Al1 Ga10 P12 Sb1 in P1 by PBEsol+D3 (remark: doubtful: it includes the strain energy of another functional's geometry) -> E_f -0.30 eV/atom
Hf3 S2 Se2 Te2, sheet by RPBE (remark: doubtful) -> WF 4.74 eV
Al2TeSe in R3m, sheet, 1 layer by PBE+D3(BJ) -> directionally averaged hole effective mass (harmonic mean) 0.227 m_e
ordered SnS1.5Te0.5 in R-3m by PET-OMAD-S+D3(BJ) (machine-learned potential) -> K0 42 GPa
cubic dimagnesium stannide, (111) surface, t_film = 3.9 Å by PBE+D3(BJ) -> electron affinity (EA) 3.44 eV
indium monophosphide (InP) by HSE06@PBE -> computed energy band gap 1.32 eV; vs experiment: band gap 1.3 eV (p-type)
As1 Ce2 N1 in R-3m, (11-20) surface, t_film = 3.8 Å by r²SCAN -> WF 2.35 eV
sodium yttrium sulfide (NaYS2) in R-3m, (11-20) surface, t_film = 5.9 Å by rSCAN -> electron affinity (EA) 2.76 eV
Al1 S1 Se1 Tl1 in R3m by r²SCAN (remark: doubtful: it includes the strain energy of another functional's geometry) -> E_f -0.85 eV/atom
B2 ScRu in Pm-3m, (110) surface, 4.5 Å film by SevenNet-l3i5 (machine-learned potential) -> surface energy γ 1.43 J/m2
3C-carborundum in F-43m, (110) surface, H-terminated 10.8 Å slab by GLLB-SC -> computed energy band gap 3.16 eV; vs experiment: bulk SiC (3C, F-43m): band gap 2.4 eV (300 K)
scheelite-type yttrium vanadate in I4_1/a, (001) surface, t_film = 8.3 Å by PET-OMat-S (machine-learned potential) -> surface energy γ 0.62 J/m2
ordered MgS0.5Se0.5 in I-4m2, point defect Mg_i^×, 32-atom supercell by r²SCAN (remark: doubtful) -> M_tot per cell 0.418 μB, maximum site-projected spin moment 0.005 μB
alpha-gallium sesquioxide, (0001) surface, t_film = 9.0 Å by HSE06@PBE -> electron affinity (EA) 3.61 eV; vs experiment: Ga2O3 (β): electron affinity 4 eV (bulk)
LiAsSe2 in Cc by GGA-PBEsol -> E_f -0.56 eV/atom
NbWS2Se2 in Pm by GGA-PBEsol -> D(E) averaged from about 0.4 eV below to about 0.4 eV above EF 0.482 states/eV per atom
rhombohedral LaGaO3 in R-3c, (11-20) surface, 11.2 Å film by revPBE+D3(BJ) (remark: doubtful: it includes the strain energy of another functional's geometry) -> surface energy γ 1.47 J/m2
Lu2 Nb1 O16 Si4 Ta1 in P-4m2, point defect v_Si^× (site 1 of 3), 24-atom supercell by rSCAN -> computed widest band gap in the vicinity of the Fermi level 2.595 eV, computed highest occupied to lowest unoccupied eigenvalue gap 1.025 eV
rock-salt manganous sulfide, point defect As_S, substitution level 1/16 by PET-OMat-S (machine-learned potential) (remark: not the ground state) -> substitution energy E_sub 0.89 eV
Al1 Ga1 In2 P4 in Pm, point defect Si_P (site 2 of 4), dopant: Si, 6.25% by r²SCAN -> unit-cell edge length a 6.635 angstrom, lattice parameter b 3.989 angstrom, lattice parameter c 6.972 angstrom, average nearest-neighbor distance at the 4-coordinate dopant site 2.487 angstrom, relative change in volume per atom 0.636 %
F6 Nb1 Zr1 in Fm-3m, point defect v_Zr^×, 32-atom supercell by GGA-PBE -> D(E) averaged from about 0.4 eV below to about 0.4 eV above EF 0.551 states/eV per atom
platinum disulphide (PtS2) in P-3m1, sheet, 4 layers thick by PBE+D3(BJ) -> cleavage energy Ecl 0.62 J/m2
arsenious sulfide (As2S3) in C2/m, point defect v_As^× (6-fold site), As-rich limit, 30-atom supercell by PBE+D3 (remark: doubtful: it includes the strain energy of another functional's geometry) -> formation energy E_f 2.32 eV
LuNiBi in I-4m2, Si substituting for Bi, under -1% of biaxial strain in the (001) plane, 1 in 8 by GGA-PBE (remark: doubtful: it includes the strain energy of another functional's geometry) -> substitution energy E_sub -0.35 eV